Computed values

Compound, Case, Method, Remark, "q_Zn (IAO, ground state) [e]"
a-SiO2/a-InGaZnO4 stack, Zn atom (bonded to 4 O at 1.95 to 2.19 Å and 1 Cl at 2.38 Å; bonded to the added Cl; 2.2 Å into the amorphous InGaZnO4 from the interface) at an O vacancy with added Cl (charge +1; 3.3 Å into the amorphous InGaZnO4 from the interface) in a stack, HSE06, one small model of the interface; includes a wider rearrangement of the stack, 1.51